Computed values

Ga5AlN5As (No. 156), neutral Al self-interstitial, 48-atom cell, from the pure elements
functional: PBEsol
remark: doubtful
E_f: 1.00 eV

La2Sc2In2O (No. 139), neutral interstitial H, 35-atom cell, from the pure elements
functional: MACE-MPA-0 (machine-learned potential)
E_f: -0.67 eV

TaMoSe4, neutral Se vacancy (next to 1 Mo and 2 Ta) in a sheet, 36-atom cell, from the pure elements
functional: HSE06
remark: doubtful: it includes the strain energy of another functional's geometry
E_f: 2.45 eV

K7NbAs4 (No. 31), neutral K vacancy (3-fold site), 24-atom cell, from the pure elements
functional: SevenNet-l3i5+D3(BJ) (machine-learned potential)
E_f: 1.11 eV

W2SSeTe2 (No. 156), neutral W vacancy (next to 3 S and 3 Se), 24-atom cell, from the pure elements
functional: rev-vdW-DF2
E_f: 4.67 eV

YPt3P (No. 107), neutral antisite Y on the Pt sublattice (12-fold site), 25-atom cell, from the pure elements
functional: r2SCAN-L
remark: doubtful: it includes the strain energy of another functional's geometry
E_f: 0.07 eV

GeNO2 (Pm), neutral O vacancy (site 3 of 4), 32-atom cell, from the pure elements
functional: LDA
remark: doubtful: it includes the strain energy of another functional's geometry
E_f: 3.75 eV

Hf2Nb4CN5 (No. 156), neutral Hf vacancy (next to 6 N), 48-atom cell, from the pure elements
functional: HSE06
remark: doubtful: it includes the strain energy of another functional's geometry
E_f: 2.39 eV

Pd4Cu3As (No. 139), neutral As vacancy, 32-atom cell, from the pure elements
functional: mBEEF
remark: doubtful: it includes the strain energy of another functional's geometry
E_f: 1.53 eV

Ti4Al3 (No. 65), neutral Ti vacancy (15-fold site), 28-atom cell, Al-rich
functional: r2SCAN+rVV10
remark: doubtful: it includes the strain energy of another functional's geometry
E_f: 3.15 eV

Hf2Ta2S5Se3 (P3m1), neutral S-on-Se antisite (site 2 of 3), 36-atom cell, from the pure elements
functional: optB88-vdW
remark: doubtful: it includes the strain energy of another functional's geometry
E_f: -0.73 eV

La3In3Ga (No. 2), neutral Ga vacancy, 28-atom cell, from the pure elements
functional: PBEsol
E_f: 2.00 eV

alpha-Y2NCl3, neutral Cl vacancy (3-fold site), 24-atom cell, from the pure elements
functional: PBEsol
E_f: 4.24 eV

MoPt9In2 (No. 123), neutral Pt vacancy (site 2 of 4), 24-atom cell, from the pure elements
functional: PBEsol
E_f: 0.85 eV

AuCuSi2 (No. 10), neutral antisite Au on the Si sublattice, 32-atom cell, from the pure elements
functional: PBEsol
E_f: 0.75 eV

Y5Ru2Au (No. 69), neutral Ru vacancy (site 1 of 2), 32-atom cell, from the pure elements
functional: MS1
remark: doubtful: it includes the strain energy of another functional's geometry
E_f: 0.95 eV